Within PBEsol, Al<sub>4</sub>P<sub>3</sub>As (R3m) is found to have a lowest optical phonon frequency at Γ (imaginary shown as negative) of 67.38 cm^-1, a mean electronic dielectric constant ε<sub>∞</sub> of 8.579, a directionally averaged long-wavelength refractive index of 2.929 and a linear birefringence (e-ray index minus o-ray index) of 0.001.
Within PBE0-1/3, Ti2RuNiBi2 (I-42d) (-0.8% biaxial strain in the (001) plane) is found to have a theoretical minimum vertical band gap of 1.794 eV.
rhombohedral bismuth iron oxide (biaxial ε<sub>∥</sub> = +1%, (11-20) plane) was studied in SevenNet-l3i5 (machine-learned potential), where its strain energy per atom equals 1.175 meV per atom and its half-trace of the in-plane stress tensor (compression negative) equals 1.438 GPa.
TiFe<sub>3</sub>Tl<sub>2</sub> (P4/mmm) was studied in PET-OMat-S (machine-learned potential), where its elastic modulus C<sub>44</sub> equals 26.33 GPa, its Poisson's ratio ν<sub>H</sub> in the Hill approximation equals 0.349, its longitudinal wave velocity of the polycrystalline aggregate equals 3.111 km s⁻¹, its isotropic aggregate V<sub>S</sub> equals 1.498 km s⁻¹ and its elastic-constant Debye temperature T<sub>D</sub> equals 196.2 K.
Within PBEsol, monoclinic NbTe2 (C2/m) (-1.5% biaxial strain in the (100) plane) is found to have a density of states within about 0.2 eV of the Fermi energy of 0.417 states/eV per atom, a strain energy per atom of 3.347 meV per atom and a half-trace of the in-plane stress tensor (compression negative) of -1.266 GPa.
AgIn<sub>5</sub> (Cmmm) was studied in optB88-vdW (remark: doubtful: it includes the strain energy of another functional's geometry), where its E<sub>form</sub> equals 0.06 eV atom⁻¹.
Within SCAN+rVV10, AgCuCl<sub>6</sub> (R-3) is found to have a density of states within about 0.2 eV of the Fermi energy of 0.731 states/eV per atom.
Within r²SCAN, Pd<sub>3</sub>GeSe<sub>5</sub> (R3) is found to have a theoretical band gap of 0.00 eV.
Within LDA, Nb4Mn (I4/m) is found to have a theoretical band gap of 0.00 eV.
C<sub>18</sub>H<sub>10</sub>Br<sub>2</sub>N<sub>2</sub>O<sub>4</sub> (P2<sub>1</sub>/c) (at 0.5 GPa) was studied in PET-MAD-S 1.6+D3(BJ) (machine-learned potential) (remark: doubtful: the cell's symmetry or starting geometry may have kept it from a lower structure), where its lowest optical phonon frequency at Γ (imaginary shown as negative) equals 26.26 cm^-1.
Al<sub>9</sub>Ga<sub>3</sub>N<sub>2</sub> (P-3m1) was studied in SevenNet-l3i5 (machine-learned potential), where its E<sub>form</sub> equals -0.10 eV atom⁻¹.
Within r²SCAN, BaSc<sub>4</sub>Ga<sub>5</sub> (P4/mmm) (remark: doubtful) is found to have a density of states within about 0.2 eV of the Fermi energy of 0.504 states/eV per atom.
Ga<sub>3</sub>AlBAs<sub>5</sub> (R3m) was studied in HSE06, where its theoretical minimum vertical band gap equals 0.811 eV.
Au<sub>4</sub>ZnCdO<sub>8</sub> (F-43m) was studied in v2-sregTM (remark: doubtful: the cells may be in different spin or electronic states, so their differences needn't come from the stated change), where its density of states within about 0.4 eV of the Fermi energy equals 0.859 states/eV per atom.
NiCuAl<sub>2</sub> (P4/mmm) (biaxial ε<sub>∥</sub> = -1%, (001) plane) was studied in WC, where its density of states within about 0.2 eV of the Fermi energy equals 0.227 states/eV per atom and its avg. Fermi velocity v<sub>F</sub> equals 8.975 10⁵ m/s.
Within vdW-DF3-opt1, SrCuSn (P6<sub>3</sub>/mmc) is found to have a theoretical band gap of 0.00 eV.